DFT results

formula & case & theory & remark & quadrupole coupling C_Q of ¹⁷O [MHz] \\
\hline
melt-quenched amorphous InGaZnO$_{4}$ (quench rate 270 K/ps) & O atom (bonded to 1 In and 3 Zn; 3.91 Å from the defect) at an O vacancy holding one H (charge +1; as H on metal; the missing O was bonded to 2 In and 2 Zn; nearest metals Zn at 2.0 Å, Zn at 2.0 Å, In at 2.1 Å, Zn at 3.2 Å and Ga at 3.3 Å) & HSE06 on r2SCAN geometries & such values missed their lab check; a learned potential made the glass; includes a lasting rearrangement of the glass & 3.25 \\